Simulation summary

(111)-oriented polar orthorhombic Hf0.5Zr0.5O2 (space group Pca2_1) between short-circuited (0001)-oriented ruthenium electrodes, 6 cation planes thick, ordered alloy, hcp Ru strained to fit the film, abrupt single-domain model, polarization counted from cubic fluorite, with V in place of all the outermost cations and 1/2 O added for each outermost cation at its top interface, polarized toward the top interface, at the interface that the polarization points away from by r2SCAN+rVV10 (remark: not checked against measurements; the film became distorted at an interface) → 2D density of Hf(film)···Ru(electrode) close contacts 15.5 per nm², minimum Hf(film)–Ru(electrode) interatomic distance d_min 3.01 Å, average Hf(film)–Ru(electrode) contact distance 3.43 Å
a shorted capacitor of polar (Pca21) Hf0.5Zr0.5O2 (001) between O-ended RuO2(100) electrodes, 8 cation planes thick, ordered alloy, rutile RuO2 strained to fit the film, abrupt single-domain model, polarization counted from cubic fluorite, with 1/2 H added for each outermost cation at its top interface, polarized away from the top interface, at the interface that the polarization points away from by r2SCAN+rVV10 (remark: not checked against measurements; the film reconstructed here) → 2D density of Hf(film)···Ru(electrode) close contacts 6.3 per nm², minimum Hf(film)–Ru(electrode) interatomic distance d_min 3.04 Å, average Hf(film)–Ru(electrode) contact distance 3.26 Å